monoclinic hafnium oxide (space group No. 14), Mo at the Hf position, charge 0, spin 1, about C1 symmetry, nucleus: Hf with 7 O at 2.04 to 2.25 Å, 3.41 Å from the atom with the most spin
functional: HSE
remark: hardly checked against measurements for such a metal; the isotropic part lacks core polarization
principal component of A(¹⁷⁷Hf) with the smallest absolute value: 7.20 MHz
hafnium-177 hyperfine interaction tensor eigenvalue with the middle absolute value: 7.62 MHz
hafnium-177 hyperfine interaction tensor eigenvalue farthest from zero: 8.39 MHz